HfSi2N4 (Pm)
functional: GFN1-xTB (tight binding)
atomic volume: 12.6 Å³/atom

orthorhombic KScNb2O6 (Amm2)
functional: r2SCAN
atomic volume: 13.0 Å³/atom